First-principles data

interstitial oxygen near the 4H-SiC(11-20)/SiO2 interface, 0.8 Å into the amorphous SiO2 from interface 1, bonded to 2 Si at charge +1, bonded to 2 Si at charge -2 / HSE06 (remark: one site in one model; the defect moves or rebonds away from this site; a charge may be bound only by the small cell; this method missed its lab check) / Fermi-contact term A_iso for O-17, atom of highest spin density, q = +1 -37.8 MHz